First-principles data

Compound	Symmetry	Functional	Result	experiment
HSiTh	No. 63	r2SCAN+rVV10	energy above the lowest-energy combination of other phases -71 meV atom⁻¹; D(E$_{F}$) 0.43 per eV per atom	-
LiMg$_{4}$Sb$_{3}$	No. 162	r2SCAN+rVV10	formation enthalpy -0.50 eV atom⁻¹	-
YRh3CdIn	P3m1	r²SCAN	formation enthalpy -0.61 eV atom⁻¹	-
CoAs	P63/mmc	r2SCAN+rVV10	mass density 8.34 g cm⁻³; energy above the lowest-energy combination of other phases 42 meV atom⁻¹; cohesive energy 4.21 eV atom⁻¹; D(E$_{F}$) 0.56 per eV per atom	CoAs (orthorhombic, Pnma): density = 8.22 g/cm³ (298 K)
LiO$_{9}$ReV$_{2}$	No. 3	r2SCAN, of the electrons alone, at long wavelengths	index of refraction 1.889; birefringence Δn 0.317	-
Ba$_{2}$O$_{6}$TeTl	No. 148	r²SCAN	minimum plasma frequency over polarization directions 2.80 eV; fraction of incident solar radiation absorbed by a flat surface 73 %; visible light transmittance of a film 200 nm thick 7 %	-
In$_{2}$LiNb$_{2}$Ti	No. 99	anisotropic Eliashberg theory in PBEsol	T$_{c}$ obtained by solving the anisotropic Eliashberg equations 3.1 K	-
MoO$_{2}$S	No. 38	r2SCAN+D4	formation enthalpy -1.37 eV atom⁻¹	-
GaTa$_{7}$	No. 229	PBEsol with the coupling to phonons	electronic specific heat coefficient γ 31.71 mJ/(mol K²)	-
Li6Ba	P4/mmm	r²SCAN	mass density 1.52 g cm⁻³; energy above the lowest-energy combination of other phases 49 meV atom⁻¹; cohesive energy 1.59 eV atom⁻¹; D(E$_{F}$) 0.70 per eV per atom	-
B$_{4}$MgMn	No. 65	GGA-PBE	mean atomic volume 8.7 Å³ per atom	-
mazorite (Ba$_{3}$O$_{8}$P$_{2}$)	-	r²SCAN	static relative permittivity 13.7	-
H$_{4}$MgNa$_{2}$	No. 227	r²SCAN	theoretical minimum direct band gap 4.36 eV	-
Ac$_{2}$BrGe	No. 166	r2SCAN+rVV10	mass density 7.43 g cm⁻³; energy above the lowest-energy combination of other phases -28 meV atom⁻¹; cohesive energy 4.67 eV atom⁻¹; D(E$_{F}$) 0.48 per eV per atom	-
CdPt3O6	Cmmm	HSE	magnetization M 0.00 μB/atom	-
AlO$_{4}$Sb	No. 18	HSE	theoretical band gap 4.08 eV	-
InSi$_{2}$Y$_{2}$	No. 127	r²SCAN	bandwidth of hyperbolic dispersion 0.00 eV; CIELAB chroma C*$_{ab}$ 4; L* 77; colour coordinate a* 3; b* -2; minimum plasma frequency over polarization directions 3.53 eV	-
GaLi$_{4}$Zn$_{3}$	No. 115	r²SCAN	magnetization M 0.00 μB/atom	-
KPb$_{4}$S$_{5}$	No. 87	anisotropic Eliashberg theory in r2SCAN	T$_{c}$ (anisotropic Eliashberg, r2SCAN) 6.0 K	-
K2NiF5	P212121	r2SCAN+U	mass density 3.38 g cm⁻³; energy above the lowest-energy combination of other phases 11 meV atom⁻¹	-
Nb$_{2}$O$_{5}$	No. 5	HSE	theoretical band gap 3.28 eV	Nb2O5 (phase not stated): band gap = 3.49 eV
InBF4	P-43m	HSE	theoretical band gap 5.38 eV	-
SrPdN	P42/mmc	r2SCAN, for the best-conducting or the mean polarisation	energy of the lowest-lying plasmon mode for the most conducting or the mean polarization 12.05 eV	-
B$_{3}$C$_{3}$Na$_{2}$	No. 189	r²SCAN	mean atomic volume 10.5 Å³ per atom	-